Calculated properties

When RbNa₂AgO₂ (Pnnm) is calculated with r²SCAN, the ΔH_f is -1.1 eV atom⁻¹.

When ZnIn₃AsTe₄ (P1) is calculated with GGA-PBEsol, the ΔH_f is -0.3 eV atom⁻¹.

When Nb4InC2O (P-6m2) is calculated with r²SCAN, the ΔH_f is -0.9 eV atom⁻¹.

We ran mBEEF on Cs₂PdS₂ (Immm) and found that its ΔH_f is -1.0 eV atom⁻¹.